DFT results

| compound | space group | theory | ΔHf [eV per atom] | observed |
|---|---|---|---|---|
| AlIn2P3 | I-4m2 | r2SCAN | -0.48 | - |
| F6NaTl3 | Fm-3m | r2SCAN | -2.21 | - |
| BaGe7P12 | R-3 | r2SCAN | 0.15 | - |
| AlNiS7Y3 | P63 | r2SCAN | -1.85 | - |
| quadruple perovskite AgCu3O12V4 | - | r2SCAN | -1.85 | - |
| ordered SnTe0.75Se0.25 | P2/c | r²SCAN+rVV10 | -0.31 | - |
| PTiV | Pnma | r²SCAN+rVV10 | -1.21 | - |
| AlBe4Pt | F-43m | r2SCAN | -0.47 | - |
| CrS6Ti3 | R-3 | r2SCAN | -1.49 | - |
| Fe17O18 | P-1 | r²SCAN+U | -1.45 | - |
| Ti2NbSi | Cmcm | r2SCAN | -0.51 | - |
| Fe6Ga2Al | C2/m | r2SCAN | -0.12 | - |
| Ba2Fe2LiN3 | C2/c | r2SCAN | -0.65 | - |
| N2TiW | P4/mmm | r2SCAN | -0.90 | - |
| CsFeF3 | C2/c | r²SCAN+U | -2.76 | - |
| rock-salt titanium mononitride | - | r2SCAN | -1.94 | formation enthalpy = -332.2 kJ/mol (rock-salt, 298 K) |
| MoRu3 | P-6m2 | r2SCAN | 0.06 | - |
| SiTc2 | P21/m | r2SCAN | -0.28 | - |
| CaCrO7P2 | P-1 | HSE06 | -2.59 | - |
| Mg6RuO8 | Fm-3m | r2SCAN | -2.58 | - |
| H6LiRuY | F-43m | r2SCAN | -0.62 | - |
| Sr2In7 | P-3m1 | r2SCAN | -0.43 | - |
| Au2CaCd5 | Immm | PBEsol | -0.31 | - |
| tricopper silicide (Cu3Si) | P63/mmc | r2SCAN | -0.05 | Cu3Si (phase not stated): formation enthalpy = -13.6 kJ/mol |